{"formula": "B₄MnW₃", "sg": "Pmm2", "case": "NSP calculation", "xc": "DFT (r2SCAN)", "density [g/cm3]": 13.74, "E_coh [eV atom⁻¹]": 6.79, "DOS at the Fermi level [per eV per atom]": 0.78}
{"formula": "Cs₂MgS₄Sn", "sg": "C2", "xc": "r2SCAN+rVV10", "net magnetization [μ_B/atom]": 0.00}